First-principles data

compound & symmetry & case & method & remark & result \\
\hline
CrSiTe3 & R-3 & neutral Cr interstitial, 30-atom cell & r²SCAN+rVV10 & - & calculated HOMO-LUMO gap 0.000 eV \\
MgZrTiO5 & No. 38 & - & PBEsol & - & G_VRH 64.63 GPa; Young's modulus E in the Hill approximation 170.7 GPa; VRH Poisson's ratio 0.321 \\
Rb3AgAu2C6N6 & No. 2 & - & revPBE & - & electron band mass 0.96 m_e \\
ordered MgIn0.5Ga1.5O4 & No. 166 & - & PBEsol & doubtful: it includes the strain energy of another functional's geometry & formation enthalpy -2.16 eV/atom \\
β-trisilicon tetranitride & - & C dopant on a N site (CN) (site 2 of 2), 12.5% C doping & PBEsol & - & a 7.654 Å; cell parameter along the c axis 2.949 Å; mean dopant-site bond length (CN = 3) 1.799 Å; volume change per atom 2.654 % \\
ordered WSe0.5Te1.5 & No. 12 & 2D form, 2 monolayers & rev-vdW-DF2 & - & mean nearest-neighbor separation 2.643 Å; thickness t measured between outermost atomic centres 10.62 Å; mean interlayer spacing ⟨d⟩ 6.929 Å \\
Al3In5Ga2As10 & Pm & - & PBEsol & - & formation enthalpy -0.27 eV/atom \\
RuCuAl & No. 216 & (110) surface plane, t_film = 9.9 Å & MS2 & - & E_vac − EF 3.81 eV \\